Co$_{58}$Mn$_9$B$_{33}$ glass; r2SCAN meta-GGA (remark: a learned potential made the glass); harmonic heat capacity at 100 K: 0.213 J g⁻¹ K⁻¹; harmonic heat capacity at 150 K: 0.321 J g⁻¹ K⁻¹; harmonic heat capacity at 200 K: 0.394 J g⁻¹ K⁻¹; harmonic heat capacity at 250 K: 0.443 J g⁻¹ K⁻¹; harmonic heat capacity at 300 K: 0.476 J g⁻¹ K⁻¹; harmonic heat capacity at 400 K: 0.517 J g⁻¹ K⁻¹
Co$_{45}$Fe$_{22}$Ta$_5$B$_{28}$ glass; r2SCAN meta-GGA (remark: a learned potential made the glass); material density: 8.597 g/cm^3; mean coordination number: 11.945; average bond distance: 2.404 angstrom; E$_{form}$: -0.045 eV atom⁻¹
a-Si37.3La2.8O22.2N37.7; r²SCAN+rVV10 (remark: a learned potential made the glass; this method failed its lab check; its conductivities tend to be low); κ$_{AF}$ at 100 K: 0.410 W/(m·K); κ$_{AF}$ at 150 K: 0.653 W/(m·K); κ$_{AF}$ at 200 K: 0.841 W/(m·K); κ$_{AF}$ at 250 K: 0.982 W/(m·K); κ$_{AF}$ at 400 K: 1.24 W/(m·K); κ$_{AF}$ at 500 K: 1.33 W/(m·K)
Si$_{11}$C$_{52}$H$_{37}$ glass (1.723 g/cm3); r²SCAN+rVV10 (remark: a learned potential made the glass); Cahill-Watson-Pohl minimum thermal conductivity at T = 300 K: 1.5 W/(m·K); Cahill-Pohl minimum thermal conductivity at high temperature: 2.0 W/(m·K); speed of sound (longitudinal): 7.47 km s⁻¹; transverse elastic wave velocity: 4.32 km s⁻¹